| crystal | system | method | remark | result |
|---|---|---|---|---|
| a-InGaZnO (In:Ga:Zn = 2:1:1) | In atom (bonded to 4 O; 3.52 Å from the defect) at an O vacancy (charge 0; the missing O was bonded to 3 In and 1 Zn; nearest metals Zn at 1.7 Å, In at 2.1 Å, In at 2.1 Å, In at 2.6 Å and In at 3.5 Å) | LAK on r2SCAN geometries | such values missed their lab check, which had only other elements; a learned potential made the glass | C_Q(¹¹⁵In) 263 MHz |
| the reaction ScCl* → Sc* + Cl* on Al/Sc-terminated Al3Sc(111) precovered with 13.8 Al per nm² | 1.16 nm² cell | harmonic transition-state theory on rev-vdW-DF2 | this method missed its lab check on clean surfaces' barriers | log10 k<sub>fwd</sub> (s⁻¹) at 200 °C -1.7; log10 k<sub>fwd</sub> (s⁻¹) at 300 °C 0.7; log10 k<sub>fwd</sub> (s⁻¹) at 400 °C 2.4; log10(k<sub>rev</sub>/s⁻¹) at 300 °C, per site at unit coverages 11.5 |
| amorphous InGaZnO4 of low density (5.53 g/cm³) | Zn atom (bonded to 5 O; to 4 O without the defect; 2.41 Å from the defect) at interstitial H (charge -1; as a hydroxyl; nearest metals Zn at 2.4 Å, Ga at 2.5 Å, In at 2.5 Å, In at 2.8 Å and Ga at 3.2 Å) | r2SCAN | such values missed their lab check; a learned potential made the glass; metals trap two of the electrons, and in HSE06 such forms are almost never as stable as charge +1; includes a lasting rearrangement of the glass | ⁶⁷Zn NQCC (C_Q) -18.0 MHz; quadrupolar asymmetry 0.73 |
| conversion of surface-bound TiCpCl3 and Al(CH<sub>3</sub>)<sub>2</sub> into surface-bound TiCpCl2 and Al(CH<sub>3</sub>)<sub>2</sub>Cl on aluminum-terminated Al<sub>3</sub>Ti(110) | - | rev-vdW-DF2 | this method puts whole depositions too far uphill; an adsorbate has partly split | surface reaction energy ΔE, each adsorbate in its own cell -0.81 eV |